First-principles data

* Ti4BC [Imma, #74]: r2SCAN first-shell Ti bond distance (max.) 2.175 Å